Task: estimate the PBEsol result for trigonal Ru3AsP [P3m1, no. 156] (3:3 superlattice).
Answer: N(E) within ~0.4 eV of EF 0.665 states/eV per atom